formula, system, functional, remark, result
ligand-exchange pathway from GaF3 + TiCl4 to GaClF2 + TiCl3F in the gas phase, -, PW6B95-D3(BJ)//ωB97X-D3(BJ), not checked against measurements, enthalpy change of the reaction at 298 K -55.8 kJ mol⁻¹
Ca/Zr co-doped rocksalt Al0.75Sc0.25N with 4.17% Ca and 4.17% Zr on the cation sites, "zero external stress, random alloy modelled by one Al32Sc12Zr2Ca2N48 SQS", PBEsol, the same calculation in r2SCAN+rVV10 missed its lab check, energy above the wurtzite phase 68.9 meV per formula unit
CuAu-ordered Ga0.5Al0.5As, "phosphorus interstitial, ordered phase of the alloy", r2SCAN, -, Bader charge of the P atom in charge state +1 -0.47 e; Bader charge of the P atom in charge state 0 -1.16 e; Bader charge of the P atom in charge state -1 -1.26 e
reaction CoOCl2(g) + e⁻ → CoCl2⁺(g) + O⁻(g) + e⁻, -, r²SCAN-D4//ωB97X-D3(BJ), not checked against measurements, thermochemical threshold at 0 K 11.35 eV
gaseous SiCl3(NHMe), name: trichloro(methylamino)silane, binary-encounter-Bethe (BEB) theory on Hartree-Fock orbitals with an ωB97M-V threshold, not checked against measurements, maximum total electron ionization cross section σ_max 16.2 Å²; electron energy at the peak of the ionisation cross section 74 eV
diffusion of the Al interstitial or interstitialcy along the Σ5 (310)[001] symmetric tilt grain boundary in diamond-cubic Si, charge +1, DD-PBE0, not checked against measurements; no finite-size charge correction; its electronic state is unsure; not relaxed in its magnetic state, "migration barrier along [1-30] 0.91 eV; minimum migration barrier over directions, relative to the bulk value -0.73 eV"
amorphous SiO2 with 4.1 OH/nm², "pivalic acid adsorbed, lateral cell area: 1.45 nm²", r²SCAN+rVV10, not checked against measurements; one patch of a glass that a learned potential made; the slab has a lower form, "adsorption energy for molecular (undissociated) adsorption, negative if favorable -1.32 eV"
baddeleyite (ZrO2), "substitutional chlorine on the oxygen site, charge 0, spin 1/2, on the O site with 3 Zr at a mean 2.09 Å, about C1 symmetry, nucleus: Zr with 6 O at 2.10 to 2.27 Å and 1 Cl at 2.44 Å, with the most spin", PBEsol on HSE06 geometries, -, N↑ − N↓ in the atom's Voronoi cell 0.291 electrons
amorphous In-Ga-Zn oxide (In:Ga:Zn = 4:1:1), "O atom (bonded to 3 In; 3.18 Å from the defect) at an O vacancy (charge +2; the missing O was bonded to 3 In and 1 Zn; nearest metals Zn at 2.1 Å, In at 2.4 Å, In at 2.7 Å, In at 2.8 Å and Ga at 3.2 Å)", r2SCAN, such values missed their lab check; a learned potential made the glass; includes a lasting rearrangement of the glass, C_Q(¹⁷O) 5.96 MHz; EFG asymmetry parameter η 0.62
wurtzite GaN with Sc on 25% of the cation sites, "(0001) film at -3% biaxial strain, one quasi-random Ga36Sc12N48 cell", LDA, not checked against measurements, lattice parameter a 3.142 Å; c-axis lattice parameter 5.286 Å
HF2⁻-mediated Si–Sn bond scission in the SiGeSn model cluster SiH2(OH)-SnH3 in water, "3 more waters included explicitly, 1 mol dm⁻³ etchant, proceeds directly with no adduct", ωB97M-V/C-PCM//B3LYP-D4, this method missed its lab check, "free energy of TS4 (2 hydrogen transfers) relative to the isolated reactants at 25 °C 2.7 kJ mol⁻¹; relative free energy of the product complex (PC) at 25 °C, with the sum of the isolated reactants set to zero -87.3 kJ mol⁻¹"
gas-phase dissociative ionization e⁻ + SiF4(NMe3) → SiF4⁺ + NMe3 + 2 e⁻, -, ωB97M-V//ωB97X-D3(BJ), not checked against measurements, thermochemical threshold at 0 K 15.65 eV
β-Si3N4(0001) surface with 6.0 NH2 and 6.0 NH groups per nm², "surface N atom (bonded to H and Si, and to Zr of the adsorbate; donating an H bond to N; level with the adsorbate-free surface's top heavy atom) beside the adsorbed product of the step N-Zr(C5H5)(NMe2)2* + NH3 → N-Zr(C5H5)(NH2)(NMe2)* + HNMe2 (earlier: ZrCp(NMe2)3 binds at N-H and loses NMe2 as HNMe2), adsorption density 0.67 nm⁻²", PBEsol ΔSCF on r²SCAN+rVV10 geometries, "its lab check passed, but had no case like this; the product may have lower forms", "N 1s binding energy (referenced to the vacuum level of the adsorbate-free surface, calibrated to one measured line) 400.41 eV; N 1s chemical shift referenced to the substrate's own N 1s line -0.14 eV"
surface reaction CH2CC(ads) + O(ads) → CHCC(ads) + OH(ads) on Ru(0001), -, harmonic transition-state theory on rev-vdW-DF2, this method missed its lab check on barriers, "common logarithm of the rate constant of the forward reaction in s⁻¹ per site, at 200 °C and unit coverages -3.9; common logarithm of the rate constant of the forward reaction in s⁻¹ per site, at 300 °C and unit coverages -0.9; common logarithm of the rate constant of the forward reaction in s⁻¹ per site, at 400 °C and unit coverages 1.2; log₁₀(k_−1/s⁻¹), reverse step, per site with θ = 1 for each reacting adsorbate, T = 300 °C 4.8"
amorphous InGaZnO4 of low density (4.75 g/cm³), "O atom (bonded to 2 In and 2 Zn; 2.73 Å from the defect) at an O vacancy (charge +2; the missing O was bonded to 1 In, 1 Ga and 1 Zn; nearest metals Zn at 1.7 Å, In at 2.3 Å, Ga at 2.3 Å, Ga at 3.3 Å and Zn at 3.5 Å)", r2SCAN, "not checked against measurements; a learned potential made the glass; without the cell's charged background, about 0.2 eV higher per unit of positive charge; with the core hole its sign may differ", "O 1s binding energy shift in the initial-state approximation, relative to the O mean in the pristine film 0.71 eV; initial-state ΔBE(O 1s) vs. the same atom without the defect 0.38 eV"
gas-phase silyl group transfer between CrO2Cl2 and SiH4 producing CrO2(SiH3)Cl and HCl, -, transition-state theory with Eckart tunneling on r²SCAN-D4//ωB97X-D3(BJ), not checked against measurements; a lower saddle may exist, log10(k_∞/cm³ molecule⁻¹ s⁻¹) at 100 °C -35.9; log10(k_∞/cm³ molecule⁻¹ s⁻¹) at 200 °C -31.1; log10(k_∞/cm³ molecule⁻¹ s⁻¹) at 300 °C -27.9; log10(k_∞/cm³ molecule⁻¹ s⁻¹) at 400 °C -25.6